| crystal | space group | method | result |
|---|---|---|---|
| PdNi3Ti4 | #166 | r2SCAN | imaginary part of the dielectric constant due to interband transitions at 3 eV 20; imaginary part of the dielectric constant due to interband transitions at 5 eV 9.7 |
| Ce4CBr4Cl | C2/m | r2SCAN+U | magnetic moment per atom 0.06 μ_B/atom |
| Au2Y6TeSe3 | #12 | r2SCAN+rVV10 | EFG Vzz (Te) -4.01 ×10²¹ V/m²; EFG asymmetry parameter η at the Te site 0.26 |
| Hg2PbCs3Cl9 | #164 | r2SCAN+rVV10 | calculated Eg^dir 1.65 eV; calculated Eg^SOC 0.67 eV |
| U2MnK2Te6 | #12 | r2SCAN+rVV10 | saturation magnetisation μ_0M_s 0.26 T; spin polarization of the density of states at the Fermi level 100 % |
| WPdK2S4 | #70 | r2SCAN+rVV10 | ⟨q_Bader⟩(K) 0.85 e; ⟨q_Bader⟩(Pd) 0.02 e; ⟨q_Bader⟩(W) 1.65 e; ⟨q_Bader⟩(S) -0.84 e |
| HgAg2K2Cl6 | #12 | r2SCAN+rVV10 | ΔEf -1.28 eV/atom |
| Cu3HoBa2O6 | #123 | r2SCAN | shear modulus 48.1 GPa; elastic modulus (E) 125 GPa; Poisson coefficient 0.30; crystal density 6.89 g/cm³; bulk modulus (K) 96.6 GPa; universal anisotropic index 1.6 |